First-principles data

According to PBEsol, the band of the antisymmetric C-H stretch of CH2 bonded to C and N (2 modes per cell) at the reacting site after the step O-H* + SiMe3(NEt2) → O-SiMe2(NEt2)* + CH4 on amorphous SiO₂ with 4.1 OH/nm² (1.5 nm² cell) (remark: one small patch, and a learned potential made the glass; the product may have lower forms) has an average length of the stretching bonds of 1.106 Å.
According to LC-ωPBE-D3(BJ)/SMD//B3LYP-D4, the aqueous oxidation of the Al-Sb bond of AlCl2(H2O)-SbH2 (a cluster model of AlSb) by Br2 (3 further explicit waters, etchant at 1 mol/L, one-step oxidation) (remark: this method missed its lab check; the change with temperature is unreliable; rough, as its top isn't a saddle; the metal has fewer neighbors than in many solids, so may react far more easily than its film; the metal may hold too few waters; ωB97M-V's barriers on metals are below measured ones) has a per-bond log10 TST rate (rate in s⁻¹) for 1 M etchant at T = 80 °C of 10.3.
At the HSE06 level, the Si_Zr–Ti_Zr center in monoclinic zirconium dioxide (P2₁/c) (charge +1, spin 1/2, about C1 symmetry, nucleus: O with 3 Zr at 2.12 to 2.24 Å and 1 O at 2.14 Å, with the most spin) (remark: a lower, rearranged state exists) shows a ¹⁷O HFC principal value A_ii (lowest in magnitude) of 8.21 MHz, an intermediate-magnitude principal value of the ¹⁷O hyperfine tensor of 8.86 MHz, a principal component of A(¹⁷O) with the largest absolute value of -260 MHz and a core correction A_1c to the ¹⁷O Fermi-contact hyperfine coupling of 77.0 MHz.
At the r²SCAN molecular dynamics level, one impact of a neutral 25 eV Xe atom on clean Si(100)-p(2×2) asymmetric-dimer surface after addition of 13.5 F/nm² (incident along the normal, aimed at a point 0.1 Å from the highest Si atom, on a line that passes 1.30 Å from F 0.8 Å above the top and 1.50 Å from F 0.6 Å above the top, slab at 0 K, depths below the host's highest atom, negative above it) (remark: one trajectory, not a mean) shows a potential energy change at 88.8 fs of 13.86 eV, a potential energy change at 130.3 fs of 15.29 eV, a potential energy change at 213.8 fs of 15.27 eV, a potential energy change at 340.7 fs of 11.62 eV, a potential energy change at 466.7 fs of 10.39 eV and a potential energy change at 550.7 fs of 8.94 eV.
At the r²SCAN-D4/SMD//B3LYP-D4 level, OH⁻-mediated Si–Si scission of SiF₃-Si(SiH₃)₂GeH₃ (a cluster representing SiGe) in aqueous medium (3 further explicit waters, etchant at 1 mol/L, associative path) (remark: this method missed its lab check) shows a ΔG(separated reactants → product complex) at 25 °C of -154.3 kJ/mol.
According to G0W0@ωB97X-D3(BJ)//ωB97X-D3(BJ), gaseous PHBr (name: bromohydridophosphorus) (remark: not checked against measurements) has a binding energy of occupied level 1, counted from the highest, with levels of like energy grouped of 9.2 eV, a binding energy of occupied level 2, counted from the highest, with levels of like energy grouped of 10.4 eV, a binding energy of occupied level 3, counted from the highest, with levels of like energy grouped of 10.7 eV, a binding energy of occupied level 4, counted from the highest, with levels of like energy grouped of 11.4 eV, a binding energy of occupied level 5, counted from the highest, with levels of like energy grouped of 12.2 eV and a binding energy of occupied level 6, counted from the highest, with levels of like energy grouped of 12.4 eV.
At the ωB97X-D3(BJ) level, the gas-phase abstraction Co(EtCp)2 + H → Co(cyclo[C(CHCH3)CHCHCHCH])(EtCp) + H2 shows a C–H bond distance (reacting bond, first reactant) of 1.10 Å, a C–H Mayer bond order in the first reactant (reacting bond) of 0.94, a Hirshfeld stockholder charge of the first reactant's cobalt atom of 0.11 e and a Hirshfeld charge of the reaction-site C atom in the first reactant of -0.07 e.
At the transition-state theory with Eckart tunneling on ωB97M-V//ωB97X-D3(BJ) level, the gas-phase protolysis Al(CH3CH(CH3)O)(CH3)2 + CH3CH2OH → Al(CH3CH(CH3)O)(CH3CH2O)(CH3) + CH4 (remark: this method missed its lab check on rates; overstated, as the saddle lies below the reactants) shows a log10 of the bimolecular rate constant in cm³/(molecule·s) at 100 °C (high-pressure limit) of -14.2, a log10 of the bimolecular rate constant in cm³/(molecule·s) at 200 °C (high-pressure limit) of -14.6, a log10 of the bimolecular rate constant in cm³/(molecule·s) at 300 °C (high-pressure limit) of -14.8 and a log10 of the bimolecular rate constant in cm³/(molecule·s) at 400 °C (high-pressure limit) of -14.9.
At the rev-vdW-DF2 level, Si substitutional at the Se site of freestanding single-layer 1T-HfSe₂ (remark: depends on the cell's size; such values missed their lab check) shows a transition level ε(0/−) measured from the VBM of 0.51 eV, a transition level ε(0/−) measured down from the CBM of 0.06 eV and a vacuum-aligned ε(0/-1) of -5.18 eV.
According to DD-PBE0 on HSE06 geometries, the Zr_Y–V_Y center in bixbyite yttria (charge -1, spin 1/2, on the Y site with 6 O at a mean 2.28 Å and the Y site with 6 O at a mean 2.28 Å, about C1 symmetry, nucleus: O with 4 Y at 2.26 to 2.37 Å, 2.76 Å from the atom with the most spin) (remark: this charge is never the stable one) has an a_iso(¹⁷O) of -6.11 MHz, an anisotropic ¹⁷O hyperfine coupling constant b (A∥ = a + 2b) of -7.05 MHz, a ¹⁷O quadrupolar coupling constant C_Q of -0.55 MHz and a spin-up minus spin-down electron count in the atom's Voronoi cell of 0.038 electrons.
According to r²SCAN+rVV10, the etch step (*Ge)2(*SiH)Ge• + FNO(g) → (*Ge)2(*SiH)GeF + NO(g) (the dangling bond taking F from FNO) on (100) surface of Si₀.₅Ge₀.₅ in the 2×1 reconstruction with one H at each end of every dimer (1.22 nm² cell) (remark: one random arrangement of the alloy) has a change in supercell dipole along the outward surface normal, from the pre-reaction surface to the post-reaction surface free of gaseous products of -0.21 e Å.
At the HSE06 level, the Li_Ga–P_N center in GaN (gallium nitride) (charge -1, spin 1/2, about C3v symmetry, nucleus: Ga with 4 N at 1.89 to 1.97 Å, 3.62 Å from the atom with the most spin, mean of 6 alike) (remark: the isotropic part lacks core polarization) shows an A_iso(⁶⁹Ga) of -13.0 MHz and an axial hyperfine coupling constant b of ⁶⁹Ga (with A∥ = a + 2b) of 0.25 MHz.
According to HSE06 (partly with r²SCAN force constants) + T-matrix and Boltzmann transport, Rh on C's site in 4H-SiC (P63mc) (4H polytype, quasi-cubic (k) C site, charge -1, Rh relaxed off the site, no free-carrier scattering, averaged over directions) (remark: the same calculation in r2SCAN missed its lab check on dopants that give free carriers; the defect's scattering is probably a little low; from a small supercell, whose images affect the defect strongly) has a defect concentration n_d that lowers κ_L by 10% at 300 K of 1e+18 cm⁻³ and a defect concentration n_d that lowers κ_L by 50% at 300 K of 2.8e+19 cm⁻³.
According to RPBE, a C dangling bond back-bonded to three Si atoms near the Al₂O₃/4H-SiC(0001) interface (0.9 Å into the 4H-SiC from interface 2, the C face, (000-1), of 4H-SiC against Al2O3, total charge 0, reaction: C-H → bare C + H on a nearby anion) (remark: one path at one site in one model; the same calculation in HSE06 missed its lab check) has an E_FS − E_IS of 2.81 eV.
At the PBEsol level, Co diffusion along the (20-21)[1-210] symmetric tilt grain boundary in hcp Ru (remark: the same calculation in r2SCAN missed its lab check) shows a substitutional cobalt energy relative to the most stable cobalt state there of 0.00 eV and an energy of the Co–vacancy pair on the Ru lattice sites above the Co ground-state configuration there of 1.98 eV.
According to r²SCAN+rVV10, Ga-substituted Pbca ZrO₂ (antipolar orthorhombic), Ga/(all cations) = 12.5%, compensating O vacancy site fraction = 3.12% (clamped to the polar phase's (111) plane at +2% biaxial strain, in its own lowest orientation, one quasi-random Zr28Ga4O62 cell) has a volume/cation of 34.04 Å^3 and a σ_∥ (mean in-plane stress, tensile positive) of 5.4 GPa.
According to PBEsol on HSE06 geometries, the Mg_Hf–Mg_Hf center in polar orthorhombic hafnia (Pca2₁) (charge -1, spin 1/2, about C1 symmetry, nucleus: Mg with 6 O at 2.05 to 2.30 Å, part of the defect, 3.19 Å from the atom with the most spin) (remark: this charge is never the stable one; the electron may be partly the host's own) has a ²⁵Mg NQCC of -6.95 MHz and a spin-up minus spin-down electron count in the atom's Voronoi cell of 0.009 electrons.
According to LAK ΔSCF on r²SCAN geometries, an In atom (with a share of the trapped electrons; neighbours O at 2.11, 2.12 and 2.23 Å; H at 1.80 Å; nearest metal In at 2.99 Å; 1.53 Å from the defect) at an O vacancy holding one H (charge -1; as H on metal; the missing O was bonded to 4 In; nearest metals In at 1.5 Å, In at 2.1 Å, In at 2.2 Å, In at 2.5 Å and Zn at 3.7 Å) in In-Ga-Zn oxide (amorphous, 5:1:6 metal atomic ratio) (remark: not checked against measurements; a learned potential made the glass; it may ionize in a larger cell; metals trap two of the electrons, and in HSE06 such forms are almost never as stable as charge +1; without the cell's charged background, about 0.2 eV higher per unit of positive charge) has an In 3d BE shift vs. mean In BE of the defect-free film of -0.64 eV.
According to CCSD(T) with measured sublimation enthalpies, the reaction Pt(CH3)2(cod)(g) + 45/2 O3(g) → Pt(s) + 10 CO2(g) + 13/2 H2(g) + 45/2 O2(g) + 5/2 H2O(g) (cod: 1,5-cyclooctadiene) has a ΔH(298 K) of reaction of -83.18 eV.
At the LAK on r²SCAN geometries level, an O atom (neighbours In at 2.09 Å (which has 6 O), In at 2.10 Å (5 O), In at 2.22 Å (5 O); 2.62 Å from the defect) at an O vacancy holding one H (charge -1; as H on metal; the missing O was bonded to 3 In and 1 Zn; nearest metals In at 2.0 Å, In at 2.0 Å, Zn at 2.3 Å, In at 2.7 Å and Zn at 3.2 Å) in In-Ga-Zn oxide (amorphous, 4:2:3 metal atomic ratio) (remark: such values missed their lab check; a learned potential made the glass; it may ionize in a larger cell; metals trap two of the electrons, and in HSE06 such forms are almost never as stable as charge +1; the sign means little, as η is near 1) shows a C_Q (e²qQ/h) of ¹⁷O of 3.37 MHz and an EFG asymmetry parameter η of 1.
At the r²SCAN level, a Ga atom (bonded to 4 O at 1.82 to 1.92 Å) in In-Ga-Zn oxide (amorphous, 1:4:1 metal atomic ratio) (defect-free, quenched sample 7) (remark: such values missed their lab check; a learned potential made the glass) shows a ⁷¹Ga quadrupole coupling C_Q (eQV_zz/h) of 15.7 MHz and an EFG asymmetry parameter η of 0.62.
According to HSE06 on r²SCAN geometries, a Ga atom (bonded to 4 O; 3.27 Å from the defect) at an O vacancy (charge +2; the missing O was bonded to 3 Ga; nearest metals Ga at 1.6 Å, Ga at 2.5 Å, Ga at 2.7 Å, Ga at 3.2 Å and Ga at 3.3 Å) in Ga₂O₃ (amorphous) (remark: such values missed their lab check; a learned potential made the glass) has a ⁷¹Ga quadrupole coupling C_Q (eQV_zz/h) of -14.8 MHz.
At the LAK on r²SCAN geometries level, a Zn atom (bonded to 4 O; 3.64 Å from the defect) at interstitial H (charge -1; as H on metal; nearest metals Ga at 1.5 Å, Ga at 2.6 Å, Ga at 2.8 Å, Ga at 3.1 Å and Zn at 3.1 Å) in amorphous ternary oxide containing gallium and zinc in a mole ratio of 2 to 1 (remark: such values missed their lab check; a learned potential made the glass; usually not the lowest form at this charge; includes a lasting rearrangement of the glass) shows a ⁶⁷Zn quadrupolar coupling constant C_Q of 11.8 MHz.
According to RPBE, a Si dangling bond (backed by three Si) near the interface of HfSiO4 on Si(001) (0.6 Å into the Si from interface 1, the upper (001) face of Si against HfSiO4, total charge 0, reaction: Si-H + H2O → Si-OH + H2) (remark: one path at one site in one model; not checked against measurements) has an E_a (forward) of 1.85 eV, an E_TS − E_FS of 1.29 eV and an E_FS − E_IS of 0.55 eV.